## slab model of the monoclinic ZrO2 (010) surface (P21/c, free-standing, 5 cation layers), zero adsorbate coverage
r2SCAN+rVV10 results
remark: not checked against measurements
mean cation Bader charge Q_B in cation layer 1 from the surface, averaged over the upper and lower faces: 2.62 e
mean cation Bader charge Q_B in cation layer 2 from the surface, averaged over the upper and lower faces: 2.66 e
mean cation Bader charge Q_B in cation layer 3 from the surface, averaged over the upper and lower faces: 2.67 e

## free-standing 6-cation-layer (100) slab of body-centred tetragonal P42/mnm ZnO, 2×1 slab with HF adsorbed on both sides, 2 per 36 Å² on each, indexed to a 5.5 × 5.5 × 3.3 Å cell
r2SCAN+rVV10 results
remark: not checked against measurements
mean cation Bader charge Q_B in cation layer 1 from the surface, averaged over the upper and lower faces: 1.31 e
mean cation Bader charge Q_B in cation layer 2 from the surface, averaged over the upper and lower faces: 1.27 e
mean cation Bader charge Q_B in cation layer 3 from the surface, averaged over the upper and lower faces: 1.27 e